{"compound": "CdSnAsP", "space_group": "Cc, monoclinic", "method": "GW (G0W0@r2SCAN)", "theoretical band gap [eV]": 0.6}